Calculations on CsCu₂Cl₂I (P2₁/m) with r2SCAN+SOC (remark: doubtful: it includes the strain energy of another functional's geometry) yield an energy of formation of -1.08 eV per atom.
With LDA, we obtain for MnB (Cmcm) (remark: doubtful: it includes the strain energy of another functional's geometry) an energy of formation of -0.54 eV per atom. In the lab, MnB (Pnma) shows a formation enthalpy of -75.31 kJ/mol (298 K).
Calculations on Li₃LaAs₂ (P3̄m1) with PBEsol yield an energy of formation of -1.02 eV per atom.
With PET-OMat-S (machine-learned potential), we obtain for Ti₂V₁₀Cr₃Mo (Pmmm) an energy of formation of 0.02 eV per atom.
With HSE06, we obtain for chalcopyrite-ordered In₀.₅Ga₀.₅As an energy of formation of -0.40 eV per atom.
With vdW-DF3-opt1, we obtain for V3Se4 (P63/m) (remark: doubtful: it includes the strain energy of another functional's geometry) an energy of formation of -0.76 eV per atom.
Calculations on ThOPo (P4/nmm) with optPBE-vdW (remark: doubtful: it includes the strain energy of another functional's geometry) yield an energy of formation of -2.62 eV per atom.
Calculations on MgAlGaHfO₆ (R3) with RPA@r2SCAN yield an energy of formation of -3.06 eV per atom.
With OFR2, we obtain for Ti₃VC₂Sb₂ (P3m1) (remark: doubtful: it includes the strain energy of another functional's geometry) an energy of formation of -0.70 eV per atom.
With HSE06, we obtain for BaTeS3 (Pnma) an energy of formation of -1.00 eV per atom.
Calculations on In2S3 (Cc) with HSE06 yield an energy of formation of -0.65 eV per atom. Experimentally, In2S3 (I41/amd) has a formation enthalpy of -356 kJ/mol.
Calculations on Ta₂PtAl₃ (P6₃/mmc) with SOGGA (remark: doubtful: it includes the strain energy of another functional's geometry) yield an energy of formation of -0.62 eV per atom.
With PBEsol, we obtain for Ba₂SrLu₄O₉ (R32) an energy of formation of -3.28 eV per atom.
With SevenNet-0 (machine-learned potential), we obtain for La5Au (P4/mmm) an energy of formation of -0.25 eV per atom.
Calculations on Co4NiPt4Cu (Cm) with r2SCAN yield an energy of formation of -0.04 eV per atom.
With r2SCAN+D3(BJ), we obtain for a sheet of SnPtS2Se2 (C2/m) (1 layer) an energy of formation of -0.42 eV per atom.